Calculations on a (110)-oriented AuCa₄N₂Sn surface (space group Amm2) (4.3 Å slab) with r2SCAN+D3(BJ) yield a work function of 3.20 eV. With DFT (PBEsol), we obtain for a (110)-oriented AgLaYZn surface (space group F4̄3m) (12.9 Å slab) a work function of 3.15 eV. Calculations on Ca₂InPd₄Sn (space group P3̄m1) with AM05 (remark: doubtful: it includes the strain energy of another functional's geometry) yield a formation energy per atom of -0.66 eV/atom. With r2SCAN+rVV10, we obtain for Nb substituting for V (next to 4 Ti and 4 V) in TiV2Ir (space group F-43m) (1 in 16) a substitutional energy of 0.24 eV. Calculations on Bi substituting for Ge in alpha-quartz GeO2 (space group P3121) (1 in 9) with DFT-LDA (remark: doubtful: it includes the strain energy of another functional's geometry) yield a substitutional energy of 4.42 eV. With HSEsol, we obtain for a (001)-oriented Ba₂GeO₄ surface (space group I4/mmm) (12.9 Å slab) (remark: doubtful: it includes the strain energy of another functional's geometry) a surface energy γ of 0.37 J/m2. Calculations on a neutral boron antisite on the platinum site (12-fold site) in BLaPt₃ (space group Pm) (30-atom supercell, referenced to the pure elements) with SG4 (remark: doubtful: it includes the strain energy of another functional's geometry) yield a defect formation enthalpy ΔHf of 3.37 eV. Calculations on a neutral missing strontium atom in Fe₂P₄Sr (space group I4/mmm) (28-atom supercell, referenced to the pure elements) with DFT (PBEsol) yield a defect formation enthalpy ΔHf of 3.52 eV. Calculations on Ru substituting for Co in EuCo2P2 (space group I4/mmm) (1 in 10) with DFT (r2SCAN) (remark: doubtful: it relaxed to a cell whose proportions differ from the given one's by over 8%) yield a substitutional energy of -0.16 eV. Calculations on Fe₂TaTi₅ (space group P4̄m2) with MACE-MPA-0 (machine-learned potential) yield a mean atomic volume of 15.1 Å³/atom. Calculations on Hf2CBi (space group P63/mmc) with SOGGA yield a density of states within about 0.2 eV of the Fermi energy of 0.439 states/eV per atom. Calculations on the (110) surface of Y2PdGa (space group P4/mmm) (4.9 Å film) with r2SCAN+SOC yield a surface energy γ of 1.14 J/m2. With SG4, we obtain for a neutral missing tin atom in AgAu₃Sn (space group C2/c) (supercell of 30 atoms) a density of states within about 0.4 eV of the Fermi energy of 0.307 states/eV per atom. Calculations on InP (space group P6₃/mmc) with MS1 yield a density of states within about 0.4 eV of the Fermi energy of 0.310 states/eV per atom. With r2SCAN+rVV10, we obtain for aluminum-site nickel in beta-Al₂O₅Ti (12.5% Ni substitution) (remark: doubtful: the run may have ended in a false, metastable or unconverged electronic or spin state) a total magnetic moment per cell of 3 μB and a maximum spin magnetic moment on a single atom of 2.008 μB. Calculations on the (110) surface of LiZrRhSn (space group F-43m) (4.5 Å film) with HISS+SOC yield an E_vac − E_CBM of 2.55 eV.